First-principles data

Calculations on Sc4Te4Se in C2/m with r²SCAN+SOC yield a density of electronic states g(E) within roughly 0.2 eV on either side of the Fermi level of 0.449 states/eV per atom.